Simulation summary

When Ag₄SiCSe₆ [Pm, no. 6] is calculated with OFR2, the optical reflectivity at a wavelength of 589 nm is 30.77 %, the optical constant n at 589 nm is 3.250, the absorption index k at 589 nm is 0.846, the optical constant n at 193 nm is 1.738 and the absorption index k at 193 nm is 1.557.
When Ti3Rh2Cu2Al [Pmm2] (+0.8% biaxial strain in the (001) plane) is calculated with r2SCAN meta-GGA, the optical reflectivity at a wavelength of 589 nm is 52.48 %, the optical constant n at 589 nm is 3.200, the absorption index k at 589 nm is 3.049, the optical constant n at 193 nm is 1.247 and the absorption index k at 193 nm is 2.125.
We ran r2SCAN meta-GGA on Fe4Co3NiB4 [Amm2] (remark: doubtful: two programs disagree under PBEsol) and found that its optical reflectivity at a wavelength of 589 nm is 54.42 %, its absorption index k at 589 nm is 3.236 and its absorption index k at 193 nm is 1.965.
We ran DFT-LDA on ZrAgGe [P4/nmm] and found that its optical reflectivity at a wavelength of 589 nm is 50.08 %, its optical constant n at 589 nm is 3.708, its absorption index k at 589 nm is 2.747, its optical constant n at 193 nm is 1.460 and its absorption index k at 193 nm is 2.293.
We ran r2SCAN meta-GGA on CrCo₂PdN [P4/mmm, no. 123] (under uniaxial strain of +1.6% in the [001] direction) and found that its optical reflectivity at a wavelength of 589 nm is 52.49 %, its optical constant n at 589 nm is 2.899, its absorption index k at 589 nm is 3.034, its optical constant n at 193 nm is 1.454 and its absorption index k at 193 nm is 1.784.
When lead iron tantalate [P4/mmm, no. 123] (biaxially strained by -3.6% in the (110) plane, cell otherwise fixed) is calculated with r2SCAN meta-GGA (remark: not the ground state), the optical reflectivity at a wavelength of 589 nm is 20.86 %, the optical constant n at 589 nm is 2.680, the absorption index k at 589 nm is 0.046, the optical constant n at 193 nm is 2.275 and the absorption index k at 193 nm is 1.943.
We ran LAK on Mg₄IrPtAl₂ [P-6m2, no. 187] (at 6 GPa) and found that its optical reflectivity at a wavelength of 589 nm is 43.41 %, its optical constant n at 589 nm is 2.864, its absorption index k at 589 nm is 2.305, its optical constant n at 193 nm is 1.322 and its absorption index k at 193 nm is 1.776.
We ran rev-vdW-DF2 on TiSn₃SSe₇ [Pm, no. 6] (biaxially strained by -2.4% in the (001) plane, cell otherwise fixed) and found that its optical reflectivity at a wavelength of 589 nm is 38.64 %, its optical constant n at 589 nm is 3.614, its absorption index k at 589 nm is 1.507, its optical constant n at 193 nm is 1.219 and its absorption index k at 193 nm is 2.393.